Calculated properties

| compound | space group | system | functional | work function Φ [eV] |
|---|---|---|---|---|
| Tc3Ge | P63/mmc | (0001) surface | r²SCAN | 4.60 |